DFT results

Within r2SCANh, of the electrons alone, at long wavelengths, Rb3Nb(O2)4 (I-42m) is found to have a refractive index anisotropy (Δn) of 0.001 and a refractive index of 1.613.

Within r2SCAN, of the electrons alone, at long wavelengths, CsCuO (Cmcm) is found to have a refractive index anisotropy (Δn) of 0.530 and a refractive index of 1.952.

Within HSE06, on the structure from r2SCAN+U, of the electrons alone, at long wavelengths, Li3V5O10 (P-1) is found to have a refractive index anisotropy (Δn) of 0.290 and a refractive index of 2.136.

Within r2SCANh, of the electrons alone, at long wavelengths, BaTe2O6 (Cmcm) is found to have a refractive index anisotropy (Δn) of 0.244 and a refractive index of 1.986.

Ti2SnO6 (P4_2/mnm) was studied in r2SCAN, of the electrons alone, at long wavelengths, where its refractive index anisotropy (Δn) equals 0.144 and its refractive index equals 2.414.

Tl3TaO4 (P6_3) was studied in r2SCAN, of the electrons alone, at long wavelengths, where its refractive index anisotropy (Δn) equals 0.047 and its refractive index equals 1.938.

Cd2Ta2O7 (Fd-3m) was studied in HSE06, of the electrons alone, at long wavelengths, where its refractive index anisotropy (Δn) equals 0.000 and its refractive index equals 2.171.

Within HSE06, on the structure from r2SCAN+U, of the electrons alone, at long wavelengths, MgNiGe2O6 (C2/c) is found to have a refractive index anisotropy (Δn) of 0.039 and a refractive index of 1.845.